First-principles data

Task: estimate the r2SCAN+U result for Ge2 Mo1 O6 in C2/c, #15.
Answer: computed minimum direct band gap 1.43 eV